{"compound": "rhombohedral Sc2ZnGeO6", "space_group": "R-3", "method": "DFT-PBEsol", "G_VRH [GPa]": 64.96, "E_VRH [GPa]": 170.7, "C11 [GPa]": 286.7, "C12 [GPa]": 153.0, "C13 [GPa]": 79.19}
{"compound": "monoclinic CaTlInBr4", "space_group": "Cm", "method": "TASK", "calculated bandgap energy [eV]": 4.89}
{"compound": "Pb3HgSnTe5", "space_group": "R3m", "method": "DFT-PBEsol", "enthalpy of formation [eV per atom]": -0.28}
{"compound": "trigonal In2AlAsSb2", "space_group": "P3m1", "system": "(0001) plane strained biaxially by +1%", "method": "PET-OMat-S (machine-learned potential)", "remark": "without LO-TO splitting", "highest Γ-point phonon frequency [cm-1]": 328}
{"compound": "cubic Ag4SnBi", "space_group": "F-43m", "method": "r2SCAN-L", "density of states within about 0.2 eV of the Fermi energy [states/eV per atom]": 0.392}
{"compound": "rhombohedral VFeF6", "space_group": "R-3", "system": "(0001) plane strained biaxially by +2%", "method": "DFT-PBEsol", "lattice constant a [Å]": 5.453, "density [g/cm^3]": 3.234, "average nearest-neighbour interatomic distance [Å]": 1.883, "distance from fluorine to the closest atom in its first coordination shell [Å]": 1.870, "d_max from F to its first coordination shell [Å]": 1.971}
{"compound": "HfTaWMo", "space_group": "Pmmm", "system": "on the lattice of TiTaWMo", "method": "HSEsol", "min. optical phonon freq. at Γ (imag. as negative) [cm-1]": 133.1}
{"compound": "Cu2HgSnS4", "space_group": "I-42m", "system": "-2% uniaxial strain along [110]", "method": "DFT-PBEsol", "total energy per atom referenced to zero strain [meV/atom]": 1.926, "σ (uniaxial, tension positive) [GPa]": -1.468}
{"compound": "rhombohedral Mg4SSe2Te", "space_group": "R3m", "method": "HISS+SOC", "calculated direct gap E_g,dir [eV]": 2.417, "hole eff. mass (directional harmonic avg.) [m_e]": 0.449}
{"compound": "orthorhombic ZnMg3SeTeS2", "space_group": "Pmm2", "method": "r2SCAN+D4", "total (electronic + ionic) dielectric constant": 7.5}
{"compound": "monoclinic CaAuO2", "space_group": "C2/m", "method": "DFT-HSE06", "lattice constant a [Å]": 6.844, "b lattice parameter [Å]": 9.577, "cell parameter along the c axis [Å]": 3.459, "density [g/cm^3]": 7.883, "average nearest-neighbour interatomic distance [Å]": 2.125, "conventional unit-cell parameter β [deg]": 90.23}
{"compound": "cubic KNbF6", "space_group": "Fm-3m", "method": "DFT-PBEsol", "Poisson's ratio (Voigt–Reuss–Hill average)": 0.345}
{"compound": "HgZn4STe4", "space_group": "R3m", "system": "+1% uniaxial strain along [1-100], other dimensions held", "method": "Stillinger-Weber (force field)", "min. optical phonon freq. at Γ (imag. as negative) [cm-1]": 30.39}
{"compound": "Sr2CdO2Br2", "space_group": "C2/m", "method": "HSE06+BSE", "refractive index at 589 nm including excitonic effects": 2.099}
{"compound": "orthorhombic HfSnGe2O8", "space_group": "Pmmm", "method": "PET-MAD-S 1.6 (machine-learned potential)", "min. optical phonon freq. at Γ (imag. as negative) [cm-1]": 90.60, "mean κ_lat (T = 300 K) [W m-1 K-1]": 22.69, "isotropic average of the lattice thermal conductivity tensor at 300 K in the absence of isotopic disorder [W m-1 K-1]": 23.23}
{"compound": "In3NAsSb", "space_group": "P3m1", "system": "+1% uniaxial strain along [1-100]", "method": "MACE-MPA-0 (machine-learned potential)", "volume [Å^3/atom]": 26.7}